Relaxed structures from a DFT study of C on N's site at the threading screw (c-type) dislocation in AlN (P63mc)

They can include metastable forms and reference structures, such as a clean host or a free molecule. Learned potentials proposed many of the starting structures, and made any amorphous part.

The defect in the dipole's cell (Al336CN335, charge -1), relaxed in r2SCAN:
672
Lattice="17.0646 -18.8737 2.4891 20.2065 18.8737 -2.4891 0 0 9.9566" pbc="T T T"
N 26.643 11.68 -1.409
N 15.792 14.395 -1.352
N 17.365 11.693 -1.336
N 20.451 11.701 -1.203
N 23.549 11.696 -1.229
N 18.882 14.423 -1.103
Al 14.232 9.894 -1.027
N 21.995 14.408 -1.048
Al 26.673 9.874 -0.863
Al 15.802 7.225 -0.821
Al 17.347 9.898 -0.768
Al 15.781 12.582 -0.847
N 20.417 17.117 -0.803
Al 25.121 7.183 -0.73
Al 23.562 9.888 -0.681
Al 25.116 12.577 -0.669
Al 18.9 7.196 -0.64
Al 22.009 7.194 -0.608
Al 20.451 9.895 -0.649
Al 18.889 12.601 -0.626
Al 22.002 12.589 -0.571
Al 17.348 4.506 -0.547
Al 20.453 4.501 -0.451
Al 23.569 4.497 -0.495
Al 17.301 15.313 -0.525
Al 20.433 15.287 -0.394
Al 18.902 1.81 -0.218
Al 22.006 1.808 -0.203
N 31.203 1.881 -0.059
N 4.912 4.51 -0.107
Al 23.525 -0.876 0.137
Al 1.79 0.886 0.086
Al 4.889 0.884 0.091
Al 35.943 0.883 0.124
N 7.978 4.615 0.098
Al 14.124 -0.923 0.209
Al 29.39 -0.901 0.156
Al 32.754 0.953 0.221
N 9.33 2.074 0.175
N 32.824 4.522 0.191
Al 26.559 -0.899 0.295
Al 7.934 0.929 0.253
N 9.597 7.207 0.404
Al 15.773 -3.58 0.503
Al 25.092 -3.582 0.533
Al 6.449 3.598 0.482
N 11.157 9.892 0.544
N 11.068 -4.501 0.608
N 29.762 -4.522 0.649
N 11.156 4.503 0.592
Al 11.06 1.498 0.675
N 29.684 4.504 0.682
Al 12.669 -3.529 0.832
Al 7.978 6.351 0.81
N 12.709 7.202 0.762
Al 26.616 -6.326 0.894
Al 28.116 -3.677 0.942
Al 31.302 3.532 0.872
Al 9.445 3.771 0.885
N 28.184 7.197 0.894
N 14.262 9.893 0.875
N 12.87 1.96 1.045
N 26.633 9.88 1.037
N 15.821 12.593 1.048
N 7.975 -4.488 1.063
N 14.28 4.552 1.103
N 15.817 7.208 1.08
N 17.364 9.897 1.131
Al 11.132 -6.288 1.186
N 31.109 -1.772 1.187
N 9.555 -1.741 1.228
N 26.591 4.522 1.152
Al 11.117 6.304 1.169
N 25.073 7.201 1.166
N 23.54 9.901 1.219
N 25.091 12.597 1.234
Al 9.573 -8.998 1.327
Al 29.732 -6.299 1.254
Al 29.779 6.277 1.281
N 18.901 7.183 1.26
N 21.992 7.188 1.294
Al 12.675 8.999 1.316
N 20.45 9.898 1.252
N 18.909 12.611 1.273
N 21.998 12.606 1.329
N 4.895 -4.475 1.351
N 17.345 4.473 1.353
N 23.533 4.482 1.407
N 17.365 15.328 1.368
Al 9.563 -3.623 1.519
N 6.421 -1.775 1.532
N 28.013 1.867 1.503
N 20.44 4.475 1.45
Al 28.223 8.98 1.478
Al 14.235 11.686 1.461
N 20.454 15.309 1.503
Al 8.015 -6.304 1.559
Al 31.238 -3.63 1.585
N 34.309 -1.711 1.609
N 15.769 1.748 1.589
N 25.029 1.778 1.604
Al 12.703 3.68 1.563
Al 14.237 6.344 1.579
Al 15.79 9.005 1.621
N 3.335 -1.767 1.669
N 18.879 1.768 1.684
N 21.977 1.77 1.7
Al 28.172 3.688 1.652
Al 26.651 6.314 1.66
Al 25.103 8.989 1.731
Al 17.346 11.687 1.74
Al 26.652 11.651 1.674
Al 15.797 14.372 1.722
Al 17.336 6.297 1.82
Al 18.895 8.99 1.803
Al 22 8.992 1.844
Al 23.553 11.686 1.849
Al 6.463 -3.61 1.921
Al 15.774 3.607 1.923
Al 20.446 6.294 1.924
Al 23.553 6.297 1.88
Al 20.446 11.691 1.872
N 17.311 -0.93 2.003
N 20.44 -0.924 1.998
N 23.569 -0.926 2.045
Al 29.403 0.706 1.971
N 1.791 0.927 1.986
N 4.895 0.931 1.996
N 35.941 0.941 2.019
Al 25.105 3.612 1.991
Al 18.886 14.392 1.969
Al 21.998 14.382 2.028
Al 3.348 -3.598 2.077
N 14.101 -0.976 2.129
N 7.94 0.941 2.118
N 32.761 1.052 2.133
Al 18.886 3.601 2.088
Al 21.996 3.601 2.109
Al 7.875 -0.886 2.228
N 26.701 -0.921 2.179
Al 10.67 -0.723 2.204
Al 14.138 0.946 2.196
N 18.865 -14.373 2.328
N 18.881 -3.609 2.27
N 22.002 -3.608 2.289
Al 4.88 -0.911 2.337
Al 32.696 -0.814 2.278
Al 17.319 0.91 2.348
Al 26.525 0.915 2.3
Al 20.44 17.075 2.273
N 15.742 -14.37 2.414
N 20.437 -6.29 2.447
N 15.758 -3.617 2.398
N 25.128 -3.604 2.437
C 30.25 -1.098 2.407
Al 1.775 -0.906 2.371
Al 35.906 -0.898 2.364
Al 20.433 0.911 2.386
Al 23.527 0.917 2.391
N 10.966 0.994 2.433
N 6.47 3.622 2.388
N 17.315 -11.684 2.513
N 20.427 -11.675 2.486
N 18.876 -8.985 2.523
N 17.323 -6.297 2.499
N 23.556 -6.29 2.544
N 23.524 -11.642 2.608
N 15.767 -8.998 2.635
N 21.985 -8.971 2.558
N 14.198 -11.672 2.689
N 25.105 -8.985 2.739
N 14.211 -6.337 2.698
N 12.641 -3.68 2.737
Al 15.75 -1.767 2.738
Al 18.883 -1.779 2.677
Al 22.008 -1.777 2.697
Al 3.344 1.783 2.673
N 9.551 3.695 2.744
N 8.024 6.327 2.709
N 26.667 -6.303 2.793
N 28.244 -3.636 2.839
Al 25.154 -1.764 2.817
Al 6.428 1.786 2.776
Al 34.393 1.795 2.774
N 31.27 3.685 2.773
Al 17.309 -15.294 2.868
Al 20.415 -15.293 2.853
N 12.642 -8.989 2.889
Al 20.443 -4.472 2.922
Al 14.198 -15.293 3.022
Al 18.873 -12.595 3.031
N 11.073 -11.674 2.996
Al 17.336 -4.477 2.975
Al 23.557 -4.467 3.008
Al 9.489 1.849 3.049
Al 4.903 4.487 2.967
Al 15.769 -12.595 3.129
Al 21.969 -12.583 3.081
Al 17.334 -9.897 3.146
Al 20.43 -9.882 3.11
Al 18.888 -7.18 3.076
Al 21.986 -7.168 3.104
N 11.085 -6.3 3.087
Al 28.445 -1.799 3.134
N 11.158 6.277 3.07
Al 23.519 -9.862 3.226
N 9.534 -8.986 3.225
Al 15.794 -7.204 3.199
N 29.788 -6.29 3.159
Al 14.247 -4.537 3.184
Al 7.974 4.523 3.229
Al 32.875 4.525 3.24
N 29.741 6.318 3.183
N 12.711 8.971 3.217
Al 14.229 -9.892 3.326
Al 25.086 -7.18 3.28
Al 26.645 -4.482 3.276
Al 12.73 -1.957 3.322
Al 31.35 1.921 3.291
Al 12.667 -12.588 3.372
N 9.424 -3.725 3.389
N 28.192 8.994 3.378
N 14.276 11.664 3.36
Al 26.635 -9.873 3.476
Al 12.681 -7.202 3.483
N 7.957 -6.329 3.46
N 31.368 -3.572 3.474
N 12.672 3.524 3.462
N 28.1 3.774 3.517
N 14.251 6.272 3.474
Al 9.565 7.194 3.474
N 15.814 8.973 3.519
Al 11.122 -9.898 3.627
Al 28.195 -7.182 3.582
N 26.607 6.339 3.563
N 25.08 9 3.632
Al 11.125 9.889 3.623
N 17.379 11.668 3.637
N 26.635 11.673 3.575
N 15.863 14.345 3.608
Al 11.103 -4.513 3.673
N 29.593 1.219 3.716
Al 11.073 4.497 3.689
N 17.351 6.268 3.719
N 18.911 8.973 3.703
N 21.998 8.987 3.745
N 23.548 11.702 3.75
Al 9.567 -7.21 3.845
Al 29.765 -4.508 3.754
N 6.427 -3.576 3.83
N 10.964 -1.376 3.803
N 15.789 3.563 3.814
Al 29.769 4.532 3.766
N 20.447 6.274 3.824
N 23.536 6.283 3.782
N 20.459 11.692 3.774
N 25.082 3.586 3.902
Al 12.664 7.191 3.851
N 18.916 14.397 3.871
N 22.008 14.407 3.93
N 3.339 -3.57 3.977
N 18.889 3.573 3.986
N 21.986 3.575 4.009
Al 28.221 7.201 3.965
Al 14.231 9.88 3.955
N 7.902 -0.869 4.075
N 14.131 0.867 4.111
N 26.531 0.863 4.15
Al 26.664 9.876 4.12
Al 15.803 12.555 4.128
Al 7.965 -4.595 4.178
Al 9.286 -2.055 4.211
Al 31.271 -1.785 4.237
N 4.878 -0.876 4.237
N 32.89 -0.791 4.159
N 17.314 0.877 4.241
Al 27.97 2.023 4.184
Al 14.201 4.489 4.157
Al 15.78 7.19 4.158
Al 17.346 9.878 4.21
N 20.458 17.109 4.176
N 1.793 -0.876 4.271
N 35.969 -0.865 4.26
N 20.431 0.882 4.285
N 23.522 0.885 4.29
Al 12.472 1.77 4.272
Al 26.626 4.592 4.284
Al 18.89 7.187 4.337
Al 25.095 7.219 4.254
Al 20.448 9.889 4.33
Al 23.553 9.899 4.299
Al 25.116 12.583 4.31
Al 4.897 -4.502 4.429
Al 17.319 4.494 4.429
Al 21.998 7.195 4.372
Al 18.899 12.583 4.351
Al 22.004 12.59 4.408
Al 20.44 4.498 4.527
Al 23.549 4.503 4.482
Al 17.348 15.268 4.451
N 15.815 -1.823 4.634
N 18.906 -1.808 4.576
N 22.027 -1.806 4.597
N 3.381 1.812 4.573
Al 15.714 1.803 4.609
Al 20.451 15.28 4.584
Al 6.427 -1.809 4.667
N 25.189 -1.805 4.716
Al 34.382 -1.78 4.672
N 6.516 1.809 4.678
Al 25.083 1.816 4.739
N 34.475 1.852 4.664
N 17.311 -15.255 4.767
N 20.424 -15.26 4.754
N 20.456 -4.492 4.824
Al 3.34 -1.805 4.752
Al 18.869 1.807 4.754
Al 21.984 1.811 4.784
N 14.195 -15.234 4.918
N 18.878 -12.574 4.932
N 17.341 -4.503 4.875
N 23.584 -4.491 4.912
N 9.696 1.855 4.906
N 4.938 4.5 4.87
N 15.764 -12.565 5.029
N 21.987 -12.568 4.982
N 17.333 -9.89 5.046
N 20.44 -9.879 5.011
N 18.892 -7.189 4.977
N 22.005 -7.18 5.005
N 23.547 -9.871 5.125
N 15.793 -7.223 5.098
N 14.273 -4.611 5.08
N 28.486 -1.759 5.094
Al 17.359 -0.882 5.074
Al 20.463 -0.882 5.072
Al 23.591 -0.878 5.106
Al 1.819 0.888 5.063
Al 4.931 0.881 5.08
Al 36.001 0.894 5.095
N 31.578 2.095 5.096
N 8.056 4.514 5.12
N 32.91 4.621 5.136
Al 17.302 -17.088 5.171
N 14.212 -9.874 5.225
N 25.119 -7.194 5.177
N 26.705 -4.503 5.164
N 12.918 -2.072 5.155
Al 14.313 -0.928 5.234
Al 26.781 -0.874 5.211
Al 8.125 0.922 5.183
N 12.65 -12.536 5.265
Al 18.901 -3.575 5.348
Al 32.968 0.943 5.261
Al 18.869 -14.393 5.406
N 26.669 -9.888 5.375
N 12.653 -7.201 5.385
Al 22.011 -3.572 5.365
N 9.61 7.191 5.372
Al 15.767 -14.387 5.493
N 11.094 -9.88 5.527
N 28.239 -7.204 5.481
Al 20.444 -6.271 5.524
Al 15.8 -3.595 5.464
Al 25.124 -3.567 5.524
Al 6.475 3.58 5.476
N 11.156 9.873 5.521
Al 17.331 -11.693 5.59
Al 20.426 -11.684 5.563
Al 18.887 -8.982 5.6
Al 21.981 -8.97 5.637
Al 17.347 -6.284 5.573
Al 23.548 -6.269 5.622
N 11.091 -4.498 5.573
N 29.839 -4.53 5.637
Al 29.889 1.426 5.564
N 11.179 4.499 5.583
Al 23.514 -11.667 5.694
Al 15.797 -9.002 5.715
N 9.539 -7.196 5.746
Al 11.187 -1.5 5.654
N 29.752 4.516 5.659
N 12.706 7.187 5.748
Al 14.23 -11.677 5.763
Al 25.085 -8.98 5.815
Al 14.272 -6.347 5.79
Al 28.236 -3.571 5.85
Al 9.579 3.527 5.806
Al 8.017 6.293 5.78
Al 26.649 -6.284 5.862
Al 12.804 -3.769 5.866
Al 31.444 3.741 5.911
N 28.192 7.206 5.867
N 14.262 9.877 5.854
Al 12.68 -8.994 5.968
N 9.375 -1.958 6.023
N 28.081 1.922 6.026
N 14.27 4.485 6.039
N 26.646 9.9 6.02
N 15.846 12.537 6.027
Al 11.127 -11.676 6.082
N 7.965 -4.549 6.083
N 31.422 -1.857 6.134
N 15.812 7.186 6.054
N 17.371 9.874 6.109
Al 11.131 -6.301 6.151
N 12.688 1.74 6.207
N 26.628 4.536 6.184
Al 11.114 6.283 6.16
N 18.906 7.178 6.239
N 25.087 7.206 6.155
N 20.456 9.894 6.231
N 23.546 9.905 6.2
N 25.103 12.609 6.21
Al 9.576 -8.993 6.303
Al 29.748 -6.299 6.253
N 4.898 -4.468 6.329
N 17.348 4.476 6.332
Al 29.782 6.287 6.264
N 21.999 7.186 6.273
Al 12.675 8.985 6.296
N 18.917 12.598 6.253
N 22.006 12.607 6.308
N 20.45 4.474 6.429
N 23.55 4.473 6.383
Al 14.235 11.671 6.433
N 17.376 15.291 6.355
Al 9.543 -3.678 6.543
Al 31.345 -3.658 6.538
N 15.82 1.776 6.513
Al 12.683 3.621 6.496
Al 14.232 6.3 6.533
Al 28.23 8.989 6.456
N 20.461 15.305 6.484
Al 8.011 -6.341 6.561
N 34.435 -1.774 6.573
N 6.474 -1.745 6.564
N 25.138 1.752 6.634
Al 28.212 3.614 6.615
Al 15.789 8.989 6.594
N 3.361 -1.764 6.655
Al 29.953 -0.979 6.738
N 18.9 1.772 6.655
N 22.007 1.772 6.683
Al 26.67 6.325 6.663
Al 25.113 8.999 6.714
Al 17.36 11.659 6.721
Al 26.675 11.684 6.652
Al 15.835 14.295 6.71
Al 17.339 6.296 6.798
Al 18.902 8.981 6.783
Al 22.007 8.991 6.823
Al 23.564 11.692 6.827
Al 6.471 -3.604 6.9
Al 15.781 3.611 6.9
Al 20.452 6.292 6.903
Al 23.563 6.293 6.858
Al 20.455 11.687 6.852
N 17.353 -0.929 6.98
N 20.457 -0.922 6.973
N 23.573 -0.929 7.003
N 1.826 0.928 6.964
N 4.943 0.933 6.975
N 36.006 0.933 6.996
Al 25.127 3.603 6.977
Al 18.899 14.381 6.952
Al 22.008 14.385 7.007
N 17.34 -17.053 7.069
Al 3.357 -3.595 7.06
N 26.751 -0.977 7.131
N 14.307 -0.941 7.099
N 32.984 0.918 7.125
N 8.15 0.977 7.104
Al 18.895 3.603 7.062
Al 22.009 3.601 7.091
N 18.892 -3.609 7.25
Al 8.106 -0.945 7.171
Al 32.878 -0.918 7.214
Al 11.576 0.72 7.183
N 30.12 0.723 7.168
Al 14.368 0.886 7.209
N 18.884 -14.37 7.307
N 22.004 -3.609 7.266
Al 4.923 -0.907 7.32
Al 35.96 -0.906 7.34
Al 17.36 0.913 7.322
Al 26.8 0.959 7.254
Al 20.437 17.074 7.251
N 15.775 -14.352 7.393
N 20.441 -6.294 7.425
N 15.78 -3.619 7.371
N 25.117 -3.618 7.422
N 11.28 -0.996 7.413
Al 1.802 -0.906 7.353
Al 20.456 0.912 7.362
Al 23.579 0.912 7.358
N 6.492 3.619 7.372
N 17.328 -11.677 7.491
N 20.438 -11.68 7.465
N 18.883 -8.986 7.501
N 21.992 -8.984 7.537
N 17.331 -6.299 7.474
N 23.553 -6.3 7.522
N 23.546 -11.678 7.59
N 15.777 -8.987 7.615
Al 3.374 1.784 7.648
N 14.222 -11.639 7.663
N 25.102 -9.009 7.712
N 14.227 -6.322 7.691
N 28.182 -3.782 7.722
N 12.697 -3.694 7.727
Al 18.905 -1.779 7.658
Al 22.012 -1.776 7.672
Al 6.501 1.769 7.712
N 9.607 3.68 7.712
N 8.036 6.336 7.672
Al 17.33 -15.289 7.847
Al 20.434 -15.294 7.831
N 26.647 -6.363 7.754
Al 15.82 -1.784 7.759
Al 25.12 -1.758 7.76
Al 34.459 1.782 7.774
N 31.322 3.628 7.765
N 12.647 -8.977 7.869
Al 20.447 -4.475 7.902
Al 4.915 4.48 7.949
Al 14.234 -15.27 7.989
Al 18.882 -12.594 8.01
N 11.089 -11.657 7.985
Al 17.347 -4.482 7.951
Al 23.545 -4.475 7.991
Al 12.757 -1.849 8.032
Al 31.336 1.735 8.01
Al 15.782 -12.583 8.106
Al 21.98 -12.595 8.062
Al 17.339 -9.892 8.126
Al 20.433 -9.888 8.089
Al 18.891 -7.183 8.055
Al 21.986 -7.178 8.082
N 11.089 -6.274 8.053
N 29.78 -6.318 8.149
N 11.162 6.299 8.061
Al 23.525 -9.89 8.203
N 9.539 -8.967 8.205
Al 15.803 -7.198 8.186
Al 26.602 -4.569 8.236
Al 14.274 -4.521 8.212
Al 28.035 -2.042 8.229
Al 8.002 4.537 8.159
N 29.733 6.245 8.163
N 12.713 8.984 8.195
Al 14.239 -9.872 8.308
Al 25.071 -7.212 8.256
Al 9.518 1.958 8.299
Al 32.885 4.483 8.256
N 14.267 11.677 8.333
Al 12.704 -12.535 8.362
N 31.432 -3.75 8.431
N 9.573 -3.523 8.442
N 29.791 -1.557 8.439
N 12.823 3.725 8.365
N 14.292 6.329 8.434
N 28.196 8.971 8.357
Al 26.634 -9.892 8.451
Al 12.683 -7.19 8.457
N 7.997 -6.27 8.457
N 28.197 3.42 8.537
Al 9.566 7.197 8.458
N 15.822 8.997 8.494
Al 11.125 -9.884 8.61
Al 28.185 -7.204 8.562
Al 11.145 4.512 8.649
N 26.649 6.261 8.556
N 25.095 8.98 8.611
Al 11.122 9.884 8.6
Al 11.173 -4.495 8.671
Al 29.738 -4.512 8.702
Al 29.788 4.421 8.743
N 17.363 6.28 8.7
N 18.911 8.983 8.683
N 22.001 8.986 8.723
Al 9.584 -7.19 8.836
N 6.456 -3.56 8.792
N 11.283 1.375 8.781
N 15.82 3.578 8.81
N 20.455 6.277 8.803
N 23.546 6.274 8.756
Al 12.681 7.207 8.818
N 25.089 3.565 8.868
N 3.354 -3.569 8.958
N 18.908 3.575 8.962
N 22 3.577 8.989
Al 28.235 7.17 8.953
Al 8.043 -4.488 9.137
N 8.11 -0.864 9.088
N 32.826 -0.944 9.113
N 14.345 0.869 9.056
Al 31.369 -2.047 9.195
N 4.925 -0.875 9.214
N 35.949 -0.878 9.243
N 26.656 0.837 9.181
N 17.367 0.879 9.221
Al 12.96 2.055 9.189
Al 26.701 4.454 9.222
Al 14.281 4.596 9.155
Al 9.765 -1.772 9.252
N 1.799 -0.878 9.253
N 20.449 0.881 9.26
N 23.543 0.873 9.251
Al 4.924 -4.49 9.405
N 3.347 1.812 9.547
Al 6.525 -1.801 9.585
N 18.872 -1.807 9.56
N 21.984 -1.809 9.573
Al 28.31 1.616 9.607
N 6.435 1.825 9.608
Al 15.817 1.81 9.649
N 17.326 -15.256 9.748
N 20.438 -15.259 9.731
Al 3.365 -1.802 9.723
N 15.735 -1.808 9.661
N 25.056 -1.823 9.662
Al 34.37 -1.803 9.659
Al 25.125 1.805 9.659
N 34.375 1.811 9.675
N 20.437 -4.494 9.803
N 14.214 -15.25 9.893
N 18.879 -12.572 9.911
N 17.314 -4.496 9.854
N 23.552 -4.506 9.891
N 12.554 -1.855 9.89
N 15.765 -12.565 10.007
N 21.99 -12.574 9.962
N 17.324 -9.882 10.026
N 20.435 -9.88 9.99
N 18.879 -7.187 9.957
N 21.991 -7.186 9.983
N 23.539 -9.879 10.101
N 15.766 -7.196 10.084
N 26.631 -4.596 10.139
N 14.192 -4.515 10.103
N 27.923 -2.057 10.068
Al 17.319 -0.879 10.064
Al 20.433 -0.881 10.053
Al 17.334 -17.088 10.153
N 14.205 -9.877 10.207
N 25.093 -7.224 10.156
N 12.655 -12.565 10.26
Al 18.882 -3.575 10.327
Al 21.99 -3.575 10.345
Al 18.878 -14.391 10.384
N 26.664 -9.892 10.354
N 12.636 -7.197 10.356
Al 15.773 -14.388 10.468
Al 20.427 -11.686 10.541
N 11.087 -9.897 10.508
N 28.219 -7.217 10.463
Al 20.434 -6.272 10.503
Al 17.329 -11.69 10.569
Al 18.881 -8.98 10.579
Al 21.977 -8.973 10.614
Al 17.333 -6.277 10.556
Al 23.535 -6.278 10.599
Al 14.229 -11.684 10.748
Al 23.517 -11.671 10.664
Al 15.784 -8.989 10.695
N 9.541 -7.196 10.733
Al 25.075 -8.994 10.795
Al 14.229 -6.296 10.763
Al 12.672 -8.993 10.946
Al 11.116 -11.706 11.056
N 17.298 -17.063 12.054
